Calculated properties

a Si dangling bond (backed by three Si) with Sb in place of the Si near the interface of SiO2 on Si0.75Ge0.25(001) strained to Si (0.8 Å deep in Si0.75Ge0.25, measured from interface 2) was studied in HISS (remark: one site in one model; not checked against measurements), where its passivation reaction energy (negative if exothermic) exchanging atoms with rhombohedral Sb and Si (Fermi level at mid-gap of Si0.75Ge0.25) equals -1.14 eV.

A Si dangling bond (backed by three Si, a centre of the Pb family) with Sb in place of the Si near the interface of Si4O5N2 on Si(001) (0.9 Å into the Si from interface 1) was studied in HSE06 (remark: one site in one model; not checked against measurements), where its passivation reaction energy (negative if exothermic) exchanging atoms with rhombohedral Sb and Si (Fermi level at mid-gap of Si) equals -0.39 eV.